| compound | case | theory | remark | E_form in charge state q = 0, referenced to the as-built neutral configuration [eV] |
|---|---|---|---|---|
| a regular Hf atom (as a self-trapping site) near the interface of La-doped HfO2/SiO2 on Si(001) | 3.9 Å into the amorphous HfO2 from interface 2, the first interface of SiO2 with HfO2, at a site bonded to 5 O, Fermi level at the VBM of Si | DFT (r2SCAN) | one site in one model; not checked against measurements | 0.00 |